Calculated properties

Formula	Case	Method	Remark	Result
*MoCl2 → *MoCl + *Cl on Mo(110) predosed with chlorine to 7.1 atoms nm⁻²	in-plane cell area 1.12 nm²	RPBE//rev-vdW-DF2	the layer rearranges into a higher form than its reference, and a lower one may exist; the saddle has no imaginary mode on a rigid slab	reaction barrier measured from the adsorbed reactant 0.56 eV; reverse barrier referenced to the products adsorbed separately 0.55 eV
reaction Ir(acac)3* → Ir(acac)2* + acac* on Ir(111) precovered with 1.2 acac per nm²	1.61 nm² cell, acac: acetylacetonate	RPBE//rev-vdW-DF2	the barrier may be far too high, as the path may not begin at the reactant's lowest pose; DFT didn't follow the whole path; the reactant is unbound in this method, so this means little	reaction barrier measured from the adsorbed reactant 1.31 eV
reaction Ru(C6H6)(chd)* → Ru(cyclo[CCHCHCHCHCH])(chd)* + H* on Ru(10-15)	chd: 1,3-cyclohexadiene	rev-vdW-DF2	this method missed its lab check	reaction barrier measured from the adsorbed reactant 0.24 eV; apparent activation energy relative to the gas-phase reactant -3.84 eV
OSiO(a) → SiO(a) + O(a) on the Rh(211) facet	-	r2SCAN+rVV10//rev-vdW-DF2	the same calculation in rev-vdW-DF2 missed its lab check; the slab's lower magnetic state isn't used	reaction barrier measured from the adsorbed reactant 1.61 eV